{"compound": "CuGa3As2Te2", "space_group": "P-4m2", "system": "(100) surface", "method": "r²SCAN+rVV10", "remark": "may be polar", "surface energy [J/m²]": 0.70}
{"compound": "Nb8O", "space_group": "Fmmm", "system": "(011) surface", "method": "r2SCAN", "surface energy [J/m²]": 2.39}
{"compound": "germanium dioxide (GeO2)", "space_group": "Pbcn", "system": "(100) surface", "method": "r2SCAN", "surface energy [J/m²]": 1.25}
{"compound": "KIr2O4(001) surface", "space_group": "P2_1/m", "method": "r2SCAN", "surface energy [J/m²]": 0.41}
{"compound": "Tl2Ca2O5(131) surface", "space_group": "Cmc2_1", "method": "r2SCAN", "surface energy [J/m²]": 0.77}
{"compound": "RuIr2Zn9", "space_group": "R-3m", "system": "(02-21) surface", "method": "r2SCAN", "surface energy [J/m²]": 1.32}
{"compound": "CuBe", "space_group": "Pm-3m", "system": "(211) surface", "method": "r2SCAN", "surface energy [J/m²]": 2.18}
{"compound": "NbGeSb(001) surface", "space_group": "P4/nmm", "method": "r2SCAN", "surface energy [J/m²]": 0.94}
{"compound": "zinc orthoborate (Zn3(BO3)2)", "space_group": "R-3c", "system": "(01-12) surface", "method": "r2SCAN", "surface energy [J/m²]": 0.60}
{"compound": "Na7Be8MnSiO4(AsO4)7", "space_group": "P1", "system": "(101) surface", "method": "r2SCAN", "surface energy [J/m²]": 0.73}
{"compound": "LiSrCaMg2AlN4(22-1) surface", "space_group": "P2/m", "method": "r2SCAN", "surface energy [J/m²]": 0.90}
{"compound": "Sc3RuBr4", "space_group": "I4/m", "system": "(110) surface", "method": "r²SCAN+rVV10", "surface energy [J/m²]": 0.15}
{"compound": "La2IrO6(10-2) surface", "space_group": "P2_1/c", "method": "r2SCAN", "surface energy [J/m²]": 0.65}
{"compound": "Hf2SbSe6(0001) surface", "space_group": "P-31m", "method": "r²SCAN+rVV10", "surface energy [J/m²]": 0.15}
{"compound": "chalcopyrite copper indium telluride(111) surface", "method": "r2SCAN", "remark": "may be polar", "surface energy [J/m²]": 0.43}
{"compound": "(C3AsN3BrF7)(C3AsN3F8)3", "space_group": "P1", "system": "(01-1) surface", "method": "r²SCAN+rVV10", "surface energy [J/m²]": 0.12}
{"compound": "niobium arsenide (NbAs)", "space_group": "I4_1md", "system": "(112) surface", "method": "r2SCAN", "surface energy [J/m²]": 1.92}
{"compound": "Li2TbYTe4(31-1) surface", "space_group": "P2/m", "method": "r²SCAN+rVV10", "surface energy [J/m²]": 0.46}
{"compound": "Hf2Sn", "space_group": "C2/m", "system": "(100) surface", "method": "r2SCAN", "surface energy [J/m²]": 1.57}
{"compound": "NaAlSnP2", "space_group": "P3m1", "system": "(0001) surface", "method": "r²SCAN+rVV10", "remark": "may be polar", "surface energy [J/m²]": 0.57}
{"compound": "Co4Sc3Cr2V3O16(102) surface", "space_group": "P2", "method": "r2SCAN", "surface energy [J/m²]": 1.59}
{"compound": "PaPt5Al(111) surface", "space_group": "P4/mmm", "method": "r2SCAN", "surface energy [J/m²]": 1.71}
{"compound": "RbAg2NbS4(101) surface", "space_group": "I222", "method": "r2SCAN", "remark": "perhaps lowered by a distortion", "surface energy [J/m²]": 0.18}
{"compound": "Ta5C3N3(101) surface", "space_group": "C2/m", "method": "PBEsol", "surface energy [J/m²]": 1.54}